Simulation summary

Within DFT-r2SCAN, the (11-20) facet of NiCo$_2$TaSi$_5$ (P3m1) (film thickness 7.6 Å) (remark: doubtful: it includes the strain energy of another functional's geometry) is found to have a surface energy per unit area of 2.06 J m-2. The (001) surface of Mn2Ni4Zn3 (C2/m) (7.4 Å film) was studied in DFT-r2SCAN, where its density of states N(E) averaged over approximately E$_F$ ± 0.2 eV equals 0.570 states/eV per atom, its degree of spin polarisation around E$_F$ equals -20.98 % and its maximum local spin moment equals 3.677 μB.